DFT results

IrO2 (P42/mnm), Cl substituting for O, 1 in 16 / PBEsol / substitution energy 2.88 eV
CdHg3Se2Te2 (Cmm2), Sb substituting for Te, 1 in 8 / PBE (remark: doubtful) / substitution energy 1.02 eV
TaNb2N3 (Cm, No. 8), C substituting for N (C_N) (next to 3 Nb and 3 Ta), 1-in-18 replacement / PBEsol / substitution energy 1.91 eV
Bi2Sb2S3Te3 (Cm, No. 8), Ge substituting for Bi (Ge_Bi) (next to 6 S), 1-in-6 replacement / PBE+D3(BJ) / substitution energy 0.82 eV
Mg2Cd4S5Se (P3m1, No. 156), Au substituting for Mg (Au_Mg) (next to 1 S and 3 Se), 1-in-6 replacement / MACE-MPA-0 (machine-learned potential) / substitution energy 3.12 eV
Cs4CdAsP (R3m, No. 160), Li substituting for Cd (Li_Cd), 1-in-4 replacement / PBEsol / substitution energy 0.73 eV
tetragonal AISe, Pb substituting for Ag (Pb_Ag), 1-in-8 replacement / SevenNet-l3i5 (machine-learned potential) / substitution energy -0.16 eV
GeSi3 (Pm, No. 6), Ga substituting for Si (Ga_Si) (site 2 of 9), 1-in-18 replacement / PET-OMat-S (machine-learned potential) / substitution energy 0.38 eV
TiTaAl2 (Cmmm, No. 65), Hf substituting for Ta (Hf_Ta), 1-in-9 replacement / PBEsol / substitution energy -0.14 eV
Ag3Cu2In (P-6m2), Au substituting for Ag (next to 12 Ag), 1 in 12 / PET-OMAD-S (machine-learned potential) / substitution energy -0.17 eV
strontium zirconium oxide (SrZrO3) (Imma, No. 74), Hf substituting for Zr (Hf_Zr), 1-in-6 replacement / PBE (remark: doubtful) / substitution energy -0.42 eV
zinc silicon nitride (ZnSiN2) (P3m1, No. 156), O substituting for N (O_N) (next to 3 Si and 1 Zn), 1-in-18 replacement / MACE-MPA-0 (machine-learned potential) / substitution energy -0.64 eV
WMoO6 (P4mm, No. 99), H substituting for O (H_O) (next to 1 Mo), 1-in-24 replacement / PBE (remark: doubtful: it includes the strain energy of another functional's geometry) / substitution energy 2.61 eV
HfTi3Si4 (Pm, No. 6), W substituting for Hf (W_Hf), 1-in-4 replacement / PBE / substitution energy 1.58 eV
TaNbW2C4 (P3m1), Bi substituting for Nb, 1 in 4 / PBE (remark: doubtful: it includes the strain energy of another functional's geometry) / substitution energy 7.63 eV
wurtzite cadmium(II) sulfide (P63mc, No. 186), Te substituting for S (Te_S), 1-in-24 replacement / LDA (remark: doubtful: it includes the strain energy of another functional's geometry) / substitution energy 0.82 eV
TaSiC2 (P3m1, No. 156), Al substituting for Si (Al_Si) (site 3 of 3), 1-in-9 replacement / PBEsol / substitution energy -0.26 eV
B2 ScAg, Mg substituting for Ag (Mg_Ag), 1-in-16 replacement / MACE-MPA-0 (machine-learned potential) / substitution energy 0.58 eV
YCo2B2 (I4/mmm, No. 139), Pd substituting for Co (Pd_Co), 1-in-10 replacement / PBEsol / substitution energy 0.79 eV
Na3AsSe3 (P213), Si substituting for As, 1 in 4 / PET-OMat-S (machine-learned potential) / substitution energy 0.13 eV
Cd2ZnS3 (P3m1, No. 156), In substituting for Zn (In_Zn) (site 1 of 2), 1-in-6 replacement / PBE / substitution energy 0.99 eV
TaSnS2Se2 (Pm, No. 6), Cl substituting for Se (Cl_Se) (next to 2 Sn and 1 Ta), 1-in-8 replacement / rev-vdW-DF2 / substitution energy -1.27 eV
Ga3AlSb4 (Pmm2, No. 25), Te substituting for Sb (Te_Sb) (next to 2 Al and 2 Ga), 1-in-16 replacement / PBEsol (remark: doubtful) / substitution energy 0.29 eV
rutile ruthenium oxide, N substituting for O (N_O), 1-in-16 replacement / PBE (remark: doubtful: it includes the strain energy of another functional's geometry) / substitution energy 2.27 eV
KAlF4 (I-4m2), Cs substituting for K, 1 in 8 / PET-OMat-S (machine-learned potential) / substitution energy 0.00 eV
V2CN (P4/mmm, No. 123), B substituting for C (B_C), 1-in-8 replacement / PBE / substitution energy 0.12 eV
In2Al3Sb2As3 (Cm, No. 8), Te substituting for Sb (Te_Sb) (next to 1 Al and 3 In), 1-in-6 replacement / revTPSS (remark: doubtful: it includes the strain energy of another functional's geometry) / substitution energy -0.01 eV
CoNi3Si4 (R3), Ga substituting for Si (next to 1 Co, 6 Ni and 6 Si), 1 in 16 / PBE / substitution energy -0.15 eV
SrGaAl2Si (P-3m1, No. 164), Au substituting for Ga (Au_Ga), 1-in-8 replacement / PBE / substitution energy -0.73 eV
ScTaPd6 (P4/mmm, No. 123), Zr substituting for Sc (Zr_Sc), 1-in-4 replacement / PBEsol / substitution energy 0.93 eV
Si2GeN4 (P21/m, No. 11), O substituting for N (O_N) (site 3 of 4), 1-in-16 replacement / SevenNet-l3i5 (machine-learned potential) / substitution energy -1.11 eV
InGa3Te4 (P3m1, No. 156), Pb substituting for In (Pb_In), 1-in-4 replacement / optB88-vdW (remark: doubtful: it includes the strain energy of another functional's geometry) / substitution energy 0.87 eV